DFT results

## YMnAl (Imma), (211) surface
r2SCAN meta-GGA results
surface energy: 1.4 J/m²

## ScKSiO$_{4}$(11-23) (P31c, No. 159)
r2SCAN meta-GGA results
remark: perhaps lowered by a distortion
surface energy: 1.1 J/m²

## BiCs$_{3}$(111) (Fm-3m, No. 225)
r2SCAN meta-GGA results
remark: may be polar
surface energy: 0.2 J/m²

## SmMoFe11 (Imm2), (110) surface
r2SCAN meta-GGA results
surface energy: 2.2 J/m²

## Mn$_{2}$BaGe$_{2}$(001) (I4/mmm, No. 139)
r2SCAN meta-GGA results
surface energy: 0.8 J/m²

## Re$_{2}$C(10-11) (P6$_{3}$/mmc, No. 194)
r2SCAN meta-GGA results
surface energy: 3.8 J/m²

## orthorhombic MgSiN$_{2}$(210) (Pna2$_{1}$, No. 33)
r2SCAN meta-GGA results
remark: may be polar
surface energy: 2.3 J/m²

## Sn$_{5}$InMn$_{6}$Tm(10-11) (P-6m2, No. 187)
r2SCAN meta-GGA results
surface energy: 0.9 J/m²